{"compound": "Be on Ti's site in amorphous TiB2", "system": "mean over sites", "method": "RPBE on r2SCAN geometries", "remark": "not checked against measurements; a learned potential made the glass; some hops differ from the host atom's; some hops end in hardly any well; sites were chosen for an easy hop of the host's atom", "activation energy of the vacancy hop relative to Ti's own (barrier difference less binding) [eV]": -1.28}